Computed values

## the aqueous equilibrium [In(NH2OH)2(H2O)4]³⁺ + NH2OH ⇌ [In(NH2OH)3(H2O)3]³⁺ + H2O, ligand, in any protonation state: hydroxylamine
r2SCAN-D4/SMD//B3LYP-D4 with no outer waters results
remark: the same calculation in ωB97M-V/SMD missed its lab check; the method's mean absolute error on like measurements is 8.8 log units
log₁₀ K_bind (25 °C): 4.0

## the aqueous equilibrium [Au(H2O)2]⁺ + C2H3O2⁻ ⇌ [Au(C2H3O2)(H2O)] + H2O, ligand, in any protonation state: acetate
DLPNO-CCSD(T)/CBS//B3LYP-D4 plus ωB97M-V/SMD solvation with no outer waters results
remark: the same calculation in ωB97M-V/SMD missed its lab check; the method's mean absolute error on like measurements is 9.5 log units
log₁₀ K_bind (25 °C): 11.3

## the aqueous equilibrium [Sn(H2O)5]²⁺ + C6H4N3⁻ ⇌ [Sn(C6H5N3)(OH)(H2O)2]⁺ + 2 H2O, ligand, in any protonation state: benzotriazole
ωB97M-V/SMD//B3LYP-D4 with no outer waters results
remark: this method missed its lab check; the method's mean absolute error on like measurements is 8.1 log units
log₁₀ K_bind (25 °C): 10.4
standard Gibbs free energy change for the reaction at 25 °C: -59.2 kJ mol⁻¹

## the aqueous equilibrium [Co(H2O)6]²⁺ + C3H2O4²⁻ ⇌ [Co(C3H2O4)(H2O)4] + 2 H2O, ligand, in any protonation state: malonate
r2SCAN-D4/SMD//B3LYP-D4 with 12 explicit outer waters results
remark: the same calculation in ωB97M-V/SMD missed its lab check; the method's mean absolute error on like measurements is 1.9 log units
log₁₀ K_bind (25 °C): 6.3

## reaction of [Mn(H2O)6]³⁺ with NH3 in water to yield [Mn(NH3)(H2O)5]³⁺ and H2O
PBE0-D3(BJ)/SMD//B3LYP-D4 with no outer waters results
remark: the same calculation in ωB97M-V/SMD missed its lab check; the method's mean absolute error on like measurements is 8.8 log units
log₁₀ K_bind (25 °C): 11.9

## aqueous complex formation ([Cu(H2O)6]^2+ + C7H5O2^- = [Cu(C7H5O2)(H2O)5]^+ + H2O), ligand, in any protonation state: benzoate
ωB97M-V/SMD//B3LYP-D4 with 12 explicit outer waters results
remark: this method missed its lab check; the method's mean absolute error on like measurements is 1.8 log units
log₁₀ K_bind (25 °C): 6.4
standard Gibbs free energy change for the reaction at 25 °C: -36.7 kJ mol⁻¹

## complexation equilibrium [Al(C2H5NO2)(OH)(H2O)4]²⁺ + C2H4NO2⁻ ⇌ [Al(C2H4NO2)2(H2O)2]⁺ + 3 H2O in water, ligand, in any protonation state: glycinate
DLPNO-CCSD(T)/CBS//B3LYP-D4 plus ωB97M-V/SMD solvation with no outer waters results
remark: the same calculation in ωB97M-V/SMD missed its lab check; the method's mean absolute error on like measurements is 9.5 log units
log₁₀ K_bind (25 °C): 19.1

## [Cr(H2O)6]^3+ + H2PO4^- <=> [Cr(H2PO4)(H2O)5]^2+ + H2O (aqueous), ligand, in any protonation state: phosphate
r2SCAN-D4/SMD//B3LYP-D4 with no outer waters results
remark: the same calculation in ωB97M-V/SMD missed its lab check; the method's mean absolute error on like measurements is 8.8 log units
log₁₀ K_bind (25 °C): 12.1

## binding of C2O4²⁻ to [Co(H2O)6]³⁺ in water to give [Co(C2O4)(H2O)4]⁺ and 2 H2O, ligand, in any protonation state: oxalate
ωB97M-V/C-PCM//B3LYP-D4 with no outer waters results
remark: the same calculation in ωB97M-V/SMD missed its lab check
log₁₀ K_bind (25 °C): 45.6

## the aqueous equilibrium [Ni(H2O)6]²⁺ + C5H10NO2S⁻ ⇌ [Ni(C5H10NO2S)(H2O)3]⁺ + 3 H2O, ligand, in any protonation state: L-methioninate
ωB97M-V/SMD//B3LYP-D4 with no outer waters results
remark: this method missed its lab check; the method's mean absolute error on like measurements is 8.1 log units
log₁₀ K_bind (25 °C): 17.8
standard Gibbs free energy change for the reaction at 25 °C: -101.8 kJ mol⁻¹

## formation of [Cu(C2H4NO2)(H2O)] and 3 H2O from [Cu(H2O)4]⁺ and C2H4NO2⁻ in aqueous solution, ligand, in any protonation state: glycinate
ωB97M-V/SMD//B3LYP-D4 with 12 explicit outer waters results
remark: this method missed its lab check; the method's mean absolute error on like measurements is 1.8 log units
log₁₀ K_bind (25 °C): 5.6
standard Gibbs free energy change for the reaction at 25 °C: -31.9 kJ mol⁻¹

## [Fe(H2O)6]^3+ + CH3O3S^- <=> [Fe(CH3O3S)(H2O)5]^2+ + H2O (aqueous), ligand, in any protonation state: methanesulfonate
r2SCAN-D4/SMD//B3LYP-D4 with 12 explicit outer waters results
remark: the same calculation in ωB97M-V/SMD missed its lab check; the method's mean absolute error on like measurements is 1.9 log units
log₁₀ K_bind (25 °C): 2.4